When a Mg atom occupying a Mn lattice site in MnAgSe2 (R3m) (1 of 7 replaced) is calculated with r²SCAN (remark: not the ground state), the density of states within about 0.4 eV of the Fermi level is 0.333 states/eV per atom, the spin polarisation near the Fermi level is 94.32 %, the net spin moment of the cell is 23 μB and the largest spin moment on one atom is 4.005 μB.
When a neutral Li vacancy in LiRbBr2 (Immm) (40-atom supercell) is calculated with PBEsol, the computed widest gap near the Fermi level is 3.779 eV and the computed gap between filled and empty levels is 0.434 eV.
We ran HSE06 on Al3CuY2(11-20) surface (P3m1) (slab thickness = 8.9 Å) (remark: doubtful: it includes the strain energy of another functional's geometry) and found that its surface energy is 1.43 J/m².
We ran r²SCAN+rVV10 on a Co atom occupying a vanadium lattice site (site 1 of 3) in V3TiO6 (R3m) (1 of 9 replaced) and found that its spin polarisation near the Fermi level is -1.71 %, its net spin moment of the cell is 7.02 μB and its largest spin moment on one atom is 2.102 μB.
When a Bi atom occupying a Mn lattice site in full-Heusler GaMnCo2 (1 of 8 replaced) is calculated with PBEsol, the density of states within about 0.4 eV of the Fermi level is 0.647 states/eV per atom, the spin polarisation near the Fermi level is 53.57 %, the net spin moment of the cell is 30.52 μB and the largest spin moment on one atom is 2.794 μB.
We ran LDA (VWN) on AuAgPdCr (Pmmm) and found that its net moment is 1.03 μB per atom.
When Y2Ba3O6(1 0 1) surface (I4/mmm) (slab thickness = 4.3 Å) is calculated with vdW-DF3-opt1 (remark: doubtful: it includes the strain energy of another functional's geometry), the surface energy is 0.77 J/m².
When AcNaTe2(11-20) surface (R-3m) (slab thickness = 9.4 Å) is calculated with r²SCAN-L, the electron affinity is 2.55 eV.
When a neutral W vacancy (6-fold site) in W5V8 (R-3m) (52-atom supercell) is calculated with optB88-vdW, the density of states within about 0.4 eV of the Fermi level is 1.020 states/eV per atom.
We ran PBEsol+DMFT on a Nb atom occupying an Al lattice site (site 3 of 3) in Al4CO4 (Cmc21) (with 12.5% niobium) and found that its largest lasting moment of a d shell in the paramagnet is 1.748 μB and its largest instantaneous moment of a d shell is 2.125 μB.
We ran r²SCAN+D3(BJ) on SnAuSb2 (I-42d) (remark: doubtful: it includes the strain energy of another functional's geometry) and found that its energy of formation is 0.04 eV per atom.
We ran PBEsol on an As atom occupying a Sn lattice site in antifluorite SnCa2 (1 of 8 replaced) (remark: doubtful: the moment doesn't fit the electron count, so bands are partly filled on this k-mesh) and found that its net spin moment of the cell is 0.773 μB and its largest spin moment on one atom is 0.020 μB.